Calculated properties

Q: What does PBE give for rhombohedral MgZnO2 (11-20) [R-3m] (7.6 Å film)?
A: The average distance from each atom to its closest neighbor is 2.060 Å, the geometric slab thickness excluding atomic radii is 6.006 Å and the shortest nearest-neighbor distance is 2.001 Å.

Task: estimate the PBE result for the (100) surface of Sc3In2N5 [C2/m] (18.7 Å film).
Answer: average distance from each atom to its closest neighbor 2.214 Å, geometric slab thickness excluding atomic radii 17.49 Å and shortest nearest-neighbor distance 2.007 Å